Computed values

When ruthenium on the tin site in O4 Sn1 Zn2 (P4122) is calculated with r²SCAN, the nearest-neighbor Ru-O distance (charge state -1) is 2.04 angstrom and the distance of the Ru atom from the lattice site, charge -1 is 0.04 angstrom. When a ruthenium interstitial in Mg1 O2 Zn1 (Pmc21) (ordered phase of the alloy) is calculated with DD-RSH-CAM, the nearest-neighbor Ru-O distance (charge state +5) is 1.85 angstrom, the nearest-neighbor Ru-O distance (charge state +4) is 1.88 angstrom, the nearest-neighbor Ru-O distance (charge state +3) is 2.01 angstrom, the nearest-neighbor Ru-O distance (charge state +2) is 2.14 angstrom, the nearest-neighbor Ru-O distance (charge state +1) is 1.91 angstrom and the nearest-neighbor Ru-O distance (charge state 0) is 1.90 angstrom.